Relaxed structures from a DFT study of an ordered monolayer of the amine C6H7N (R-NH2 → RNH2*, R = phenyl) on bare Al(111)

They can include metastable forms, forms that only their symmetry keeps from distorting, and reference structures, such as a clean host or a free molecule. Many lattices were held, and may come from another functional. Learned potentials proposed many of the starting structures, and made any amorphous part.

A slab (24 Al, 12 C, 14 H and 2 N atoms), relaxed in rev-vdW-DF2 with the first 12 atoms held:
52
Lattice="-1.4101 7.3272 0 -5.6405 0 0 0 0 30" pbc="T T F"
Al -5.641 1.628 1
Al -2.82 1.628 1
Al -4.23 4.071 1
Al -1.41 4.071 1
Al -5.641 6.513 1
Al -2.82 6.513 1
Al -4.23 0.814 3.303
Al -1.41 0.814 3.303
Al -5.641 3.257 3.303
Al -2.82 3.257 3.303
Al -4.23 5.699 3.303
Al -1.41 5.699 3.303
Al -0.008 0.011 5.648
Al -4.224 7.313 5.648
Al -4.251 2.436 5.666
Al -1.399 2.432 5.661
Al -5.644 4.854 5.673
Al -2.825 4.858 5.684
Al -2.84 1.602 8.002
Al -5.645 6.496 7.96
Al -2.832 6.47 8.047
Al -1.415 4.038 8.087
Al -4.244 4.053 8.122
Al -5.691 1.595 8.416
N -5.387 1.452 10.517
H -4.519 1.998 10.632
H -5.112 0.448 10.661
H -5.578 5.408 10.832
H -2.224 0.463 10.862
H -1.538 5.674 11.213
N -6.216 5.968 11.41
C -0.689 1.829 11.542
C -1.941 1.208 11.614
C -5.961 2.767 12.507
H -4.975 3.231 12.452
H -3.9 5.196 12.531
C -2.798 1.53 12.669
H -3.763 1.032 12.755
C -5.883 6.032 12.776
C -4.625 5.616 13.237
H -2.12 6.948 13.335
C -2.424 2.453 13.647
C -1.178 3.074 13.564
C -6.791 6.59 13.69
H -0.859 3.788 14.326
H -3.105 2.673 14.474
C -4.306 5.714 14.591
H -3.331 5.361 14.935
C -6.454 6.706 15.037
C -5.214 6.259 15.502
H -1.534 7.151 15.729
H -4.957 6.338 16.56

A slab (24 Al, 12 C, 14 H and 2 N atoms), relaxed in rev-vdW-DF2 with the first 12 atoms held:
52
Lattice="-8.4608 0 0 0 -4.8848 0 0 0 30" pbc="T T F"
Al -5.641 -3.257 1
Al -2.82 -3.257 1
Al 0 -3.257 1
Al -7.051 -0.814 1
Al -4.23 -0.814 1
Al -1.41 -0.814 1
Al -7.051 -4.071 3.303
Al -4.23 -4.071 3.303
Al -1.41 -4.071 3.303
Al -5.641 -1.628 3.303
Al -2.82 -1.628 3.303
Al 0 -1.628 3.303
Al -2.8 -4.869 5.687
Al -0.017 -4.868 5.683
Al -5.639 -4.832 5.674
Al -7.032 -2.425 5.682
Al -4.248 -2.427 5.688
Al -1.41 -2.389 5.675
Al -2.82 -3.193 8.014
Al -0.007 -3.196 8.003
Al -7.039 -0.754 8.004
Al -4.225 -0.75 8.012
Al -5.675 -3.241 8.289
Al -1.372 -0.799 8.298
H -2.328 -4.707 10.394
H -4.681 -2.293 10.379
H -0.72 -4.392 10.521
N -5.611 -2.722 10.537
H -6.28 -1.937 10.53
N -1.408 -0.276 10.534
H -2.746 -2.501 11.155
H -4.276 -0.066 11.153
C -5.652 -3.42 11.786
C -1.363 -0.976 11.785
C -4.86 -4.556 11.992
C -2.157 -2.109 11.992
H -8.402 -4.497 12.664
H -7.067 -2.052 12.669
C -6.442 -2.933 12.833
C -0.569 -0.491 12.829
C -2.197 -2.71 13.252
C -4.818 -0.27 13.252
H -2.834 -3.58 13.412
H -4.182 -1.142 13.411
C -6.396 -3.535 14.09
C -0.611 -1.096 14.086
C -5.573 -4.641 14.309
C -1.436 -2.199 14.307
H -7.005 -3.126 14.9
H -8.458 -0.69 14.894
H -1.483 -2.671 15.292
H -5.524 -0.227 15.294

A slab (24 Al, 12 C, 14 H and 2 N atoms), relaxed in rev-vdW-DF2 with the first 12 atoms held:
52
Lattice="-1.4101 7.3272 0 -5.6405 0 0 0 0 30" pbc="T T F"
Al -5.641 1.628 1
Al -2.82 1.628 1
Al -4.23 4.071 1
Al -1.41 4.071 1
Al -5.641 6.513 1
Al -2.82 6.513 1
Al -4.23 0.814 3.303
Al -1.41 0.814 3.303
Al -5.641 3.257 3.303
Al -2.82 3.257 3.303
Al -4.23 5.699 3.303
Al -1.41 5.699 3.303
Al -4.242 2.431 5.648
Al -4.219 7.296 5.633
Al -1.406 2.442 5.662
Al -5.642 4.872 5.693
Al -2.823 4.89 5.699
Al -1.428 7.304 5.663
Al -2.828 1.593 7.943
Al -5.666 1.608 8.044
Al -4.249 4.034 8.088
Al -1.434 4.051 8.123
Al -5.681 6.49 8.056
Al -2.873 6.446 8.491
H -2 0.444 10.61
N -2.793 6.92 10.572
H -1.826 7.273 10.637
H -2.566 2.749 10.81
H -5.061 5.552 11.026
H -4.008 1.94 11.058
N -3.013 1.963 11.294
C -3.095 6.111 11.729
C -4.344 5.499 11.853
H -0.727 2.665 12.422
C -2.701 1.836 12.657
H -6.832 6.499 12.66
C -2.168 6.024 12.771
C -4.664 4.845 13.045
C -1.441 2.227 13.127
H -4.589 0.942 13.195
H -5.651 4.399 13.157
C -3.603 1.245 13.552
C -2.495 5.366 13.955
C -3.754 4.783 14.1
C -1.116 2.083 14.475
H -5.78 2.419 14.829
H -1.765 5.318 14.767
C -3.262 1.073 14.89
H -4.017 4.268 15.027
C -2.021 1.504 15.368
H -3.981 0.606 15.569
H -1.76 1.385 16.421

A slab (28 Al, 12 C, 14 H and 2 N atoms), relaxed in rev-vdW-DF2 with the first 14 atoms held:
56
Lattice="-9.8709 -2.4424 0 0 -4.8848 0 0 0 30" pbc="T T F"
Al -7.051 -5.699 1
Al -4.23 -5.699 1
Al -8.461 -3.257 1
Al -5.641 -3.257 1
Al -2.82 -3.257 1
Al 0 -3.257 1
Al -1.41 -0.814 1
Al -8.461 -6.513 3.303
Al -7.051 -4.071 3.303
Al -4.23 -4.071 3.303
Al -1.41 -4.071 3.303
Al -5.641 -1.628 3.303
Al -2.82 -1.628 3.303
Al 0 -1.628 3.303
Al -5.67 -4.897 5.623
Al -2.801 -4.895 5.629
Al -4.233 -2.461 5.625
Al -7.069 -2.425 5.648
Al -0.022 -0.012 5.645
Al -8.452 -4.904 5.661
Al -1.41 -2.421 5.656
Al -4.264 -5.742 7.931
Al -8.504 -3.305 7.987
Al -5.66 -3.312 7.957
Al -2.846 -3.274 7.976
Al -0.024 -3.28 8.012
Al -7.033 -5.718 8.208
Al -1.439 -0.797 8.228
H -7.171 -2.293 10.261
N -7.161 -6.154 10.417
N -1.798 -0.93 10.474
H -2.819 -0.794 10.476
H -8.132 -5.876 10.614
H -1.61 -1.94 10.576
H -4.858 -2.482 11.021
H -9.242 -3.788 11.358
C -6.278 -5.803 11.479
C -1.155 -5.056 11.489
C -5.104 -1.651 11.692
H -2.827 -3.736 11.821
C -9.726 -2.955 11.876
C -1.801 -3.979 12.111
H -7.514 -4.188 12.164
C -6.596 -4.746 12.337
C -4.297 -1.343 12.787
C -9.09 -2.254 12.901
H -3.404 -1.937 12.972
C -1.152 -3.279 13.133
H -8.078 -2.525 13.21
C -5.778 -4.441 13.424
C -9.736 -6.078 13.536
H -1.65 -2.446 13.633
C -4.625 -5.188 13.661
H -6.046 -3.616 14.089
H -9.236 -5.527 14.335
H -3.982 -4.964 14.514

A slab (28 Al, 12 C, 14 H and 2 N atoms), relaxed in rev-vdW-DF2 with the first 14 atoms held:
56
Lattice="-9.8709 -2.4424 0 0 -4.8848 0 0 0 30" pbc="T T F"
Al -7.051 -5.699 1
Al -4.23 -5.699 1
Al -8.461 -3.257 1
Al -5.641 -3.257 1
Al -2.82 -3.257 1
Al 0 -3.257 1
Al -1.41 -0.814 1
Al -8.461 -6.513 3.303
Al -7.051 -4.071 3.303
Al -4.23 -4.071 3.303
Al -1.41 -4.071 3.303
Al -5.641 -1.628 3.303
Al -2.82 -1.628 3.303
Al 0 -1.628 3.303
Al -8.451 -4.904 5.63
Al -5.677 -4.899 5.636
Al -2.828 -4.886 5.637
Al -4.243 -2.461 5.643
Al -1.423 -2.444 5.645
Al -0.013 -0.015 5.637
Al -7.062 -2.423 5.658
Al -4.267 -5.717 7.942
Al -8.474 -3.292 7.98
Al -5.666 -3.279 8.005
Al -2.83 -3.288 8.036
Al -0.004 -3.303 7.968
Al -1.437 -0.851 8.052
Al -7.063 -5.704 8.412
H -3.665 -1.644 10.546
N -7.026 -5.933 10.557
H -7.572 -1.916 10.675
H -6.042 -6.161 10.818
H -9.59 -5.221 10.831
H -2.545 -4.465 11.035
C -7.537 -4.91 11.431
C -8.908 -4.642 11.464
N -4.144 -1.676 11.456
H -4.272 -2.652 11.734
C -2.733 -4.676 12.095
H -5.598 -4.413 12.237
C -6.665 -4.178 12.244
C -9.4 -3.646 12.307
H -0.599 -0.989 12.32
C -3.536 -0.891 12.448
H -1.498 -3.059 12.798
C -2.137 -3.895 13.088
C -7.168 -3.187 13.091
C -8.536 -2.913 13.125
H -6.484 -2.623 13.73
H -8.931 -7.018 13.779
C -3.754 -1.16 13.81
H -4.37 -2.016 14.096
C -2.335 -4.183 14.44
C -3.155 -5.258 14.792
H -1.864 -3.566 15.208
H -3.326 -5.496 15.845

A slab (28 Al, 12 C, 14 H and 2 N atoms), relaxed in rev-vdW-DF2 with the first 14 atoms held:
56
Lattice="-5.6405 -4.8848 0 1.4101 -7.3272 0 0 0 30" pbc="T T F"
Al -4.23 -10.584 1
Al -2.82 -8.141 1
Al 0 -8.141 1
Al -4.23 -5.699 1
Al -1.41 -5.699 1
Al -2.82 -3.257 1
Al 0 -3.257 1
Al -4.23 -8.956 3.303
Al -1.41 -8.956 3.303
Al -2.82 -6.513 3.303
Al 0 -6.513 3.303
Al -4.23 -4.071 3.303
Al -1.41 -4.071 3.303
Al 0 -1.628 3.303
Al -4.22 -7.343 5.635
Al -2.819 -4.901 5.647
Al -1.412 -2.435 5.642
Al -2.825 -9.788 5.666
Al -1.394 -7.355 5.663
Al 0.004 -4.913 5.655
Al -0.023 -0.025 5.681
Al 0.024 -3.277 7.943
Al -2.797 -8.181 8.032
Al -1.381 -5.751 8.014
Al -4.209 -5.732 8.004
Al -2.789 -3.294 8.001
Al -4.214 -10.616 8.06
Al -0.01 -8.181 8.441
H -0.161 -4.388 10.622
H -0.688 -1.975 10.645
N -1.058 -0.997 10.55
H -0.242 -0.375 10.646
H -2.414 -5.213 10.848
H -2.036 -9.482 10.883
N -0.253 -3.765 11.433
C -1.757 -8.825 11.713
C -0.557 -8.11 11.658
C -2.395 -4.836 11.876
H 0.658 -3.586 11.861
C -1.287 -4.097 12.326
H -4.292 -5.705 12.383
C -0.184 -7.282 12.72
H 0.756 -6.722 12.668
C -3.454 -5.099 12.74
H -3.449 -9.361 12.933
C -2.551 -8.741 12.857
C -1.263 -3.639 13.653
C -2.172 -7.932 13.931
C -0.99 -7.195 13.855
H -0.41 -3.05 14.006
C -3.44 -4.631 14.058
C -2.334 -3.903 14.506
H -0.695 -6.542 14.679
H -4.276 -4.841 14.73
H -2.796 -7.878 14.826
H -2.306 -3.528 15.532

A slab (16 Al, 6 C, 7 H and 1 N atoms), relaxed in rev-vdW-DF2 with the first 8 atoms held:
30
Lattice="-5.6405 0 0 0 -4.8848 0 0 0 30" pbc="T T F"
Al -2.82 -3.257 1
Al 0 -3.257 1
Al -4.23 -0.814 1
Al -1.41 -0.814 1
Al -4.23 -4.071 3.303
Al -1.41 -4.071 3.303
Al -2.82 -1.628 3.303
Al 0 -1.628 3.303
Al -4.237 -2.415 5.679
Al -1.406 -2.442 5.675
Al -5.626 0 5.687
Al -2.837 -0.006 5.672
Al -5.624 -3.247 8.01
Al -2.828 -3.248 7.957
Al -1.397 -0.803 7.989
Al -4.223 -0.834 8.243
H -3.409 -4.764 10.494
N -4.167 -0.579 10.454
H -5.044 -0.072 10.637
H -1.962 -2.062 10.676
C -2.735 -2.32 11.409
C -3.953 -1.626 11.406
H -1.565 -3.87 12.337
C -2.518 -3.335 12.347
C -4.948 -1.969 12.326
H -0.254 -1.422 12.329
C -3.505 -3.672 13.277
C -4.722 -2.986 13.259
H -3.33 -4.468 14.003
H -5.499 -3.229 13.988

A slab (16 Al, 6 C, 7 H and 1 N atoms), relaxed in rev-vdW-DF2 with the first 8 atoms held:
30
Lattice="2.8203 4.8848 0 -2.8203 4.8848 0 0 0 30" pbc="T T F"
Al 0 1.628 1
Al -1.41 4.071 1
Al 1.41 4.071 1
Al 0 6.513 1
Al 0 3.257 3.303
Al -1.41 5.699 3.303
Al 1.41 5.699 3.303
Al 0 8.141 3.303
Al -1.406 2.442 5.694
Al 1.407 2.453 5.689
Al 0.002 4.881 5.68
Al 2.809 4.879 5.694
Al 0.016 6.516 8.032
Al 0.015 1.628 8.069
Al -1.398 4.063 8.057
Al 1.386 4.082 8.321
N 1.68 3.97 10.536
H -0.987 7.843 10.644
H -0.218 9.318 10.568
H 1.234 6.541 11.055
C 0.786 4.482 11.527
C 0.661 5.867 11.699
H 0.136 2.534 12.189
C 0.032 3.613 12.321
C -0.186 6.364 12.691
H -0.266 7.442 12.839
C -0.813 4.121 13.31
C -0.926 5.499 13.502
H -1.363 3.431 13.952
H -1.576 5.898 14.284

A slab (16 Al, 6 C, 7 H and 1 N atoms), relaxed in rev-vdW-DF2 with the first 8 atoms held:
30
Lattice="-5.6405 0 0 0 -4.8848 0 0 0 30" pbc="T T F"
Al -2.82 -3.257 1
Al 0 -3.257 1
Al -4.23 -0.814 1
Al -1.41 -0.814 1
Al -4.23 -4.071 3.303
Al -1.41 -4.071 3.303
Al -2.82 -1.628 3.303
Al 0 -1.628 3.303
Al -5.631 -4.882 5.672
Al -2.821 -4.85 5.692
Al -4.209 -2.44 5.684
Al -1.421 -2.444 5.668
Al -0.003 -3.27 7.984
Al -4.23 -0.809 8.01
Al -1.427 -0.808 7.962
Al -2.826 -3.218 8.247
H -2.077 -4.192 10.523
N -2.814 -3.469 10.469
H -3.71 -3.947 10.635
H -0.598 -2 10.678
C -2.586 -2.424 11.42
C -1.364 -1.737 11.415
C -3.573 -2.073 12.345
C -1.137 -0.72 12.347
H -0.181 -0.191 12.332
H -4.523 -2.617 12.356
C -3.338 -1.054 13.273
C -2.118 -0.374 13.281
H -1.936 -4.458 14.002
H -4.111 -0.803 14.003
